compound	symmetry	case	theory	remark	result
Ir$_2$CuAl$_4$	R$\bar{3}$m	-	TM	-	density of states within about 0.2 eV of the Fermi level 0.259 states/eV per atom
Nb$_3$Au$_2$	I4/mmm	ε_[100] = +3%, uniaxial	r²SCAN	-	density of states within about 0.2 eV of the Fermi level 0.647 states/eV per atom; energy relative to the unstrained cell 6.338 meV/atom; uniaxial stress, positive in tension 3.667 GPa
CaPd$_2$Sn	R$\bar{3}$m	ε_[1$\bar{1}$00] = +4.5%, uniaxial	r²SCAN	-	density of states within about 0.2 eV of the Fermi level 0.477 states/eV per atom; mean Fermi velocity 7.326 10⁵ m/s; uniaxial stress, positive in tension 4.213 GPa
tetragonal rutile vanadium dioxide	-	ε_[110] = +1%, uniaxial	LAK	-	density of states within about 0.2 eV of the Fermi level 0.430 states/eV per atom; spin polarisation near the Fermi level 100 %; largest spin moment on one atom 1.141 μB
Ru3Al5	P-6m2	-	rSCAN	doubtful	density of states within about 0.2 eV of the Fermi level 0.436 states/eV per atom
YNiGe$_2$	R$\bar{3}$m	-	r²SCAN	-	density of states within about 0.2 eV of the Fermi level 0.294 states/eV per atom; mean Fermi velocity 6.492 10⁵ m/s; Drude plasma energy (mean over directions) 4.497 eV; Drude plasma energy (in the basal plane) 4.445 eV; Drude plasma energy (along c) 4.598 eV; resistivity times mean free path, ρλ (mean over directions) 17.61 10⁻¹⁶ Ω m²
Zn3SnO	Pm-3m	-	r²SCAN+SOC	-	density of states within about 0.2 eV of the Fermi level 0.329 states/eV per atom
Ta$_4$RhCu	Cmmm	-	HSE03+SOC	-	density of states within about 0.2 eV of the Fermi level 0.745 states/eV per atom